| Compound | Symmetry | Theory | Remark | E_f [eV/atom] |
|---|---|---|---|---|
| Co3Ti2Si | P63/mmc | DFT-r2SCAN | - | -0.52 |
| Pd4Ge4SeS3 | P1 | DFT (LDA) | doubtful: it includes the strain energy of another functional's geometry | -0.58 |
| Ta2Mo3S10 | Cm | rev-vdW-DF2 | doubtful: it includes the strain energy of another functional's geometry | -1.18 |
| AgLaOSe | P4/nmm | r2SCAN+D3(BJ)-ATM | - | -2.24 |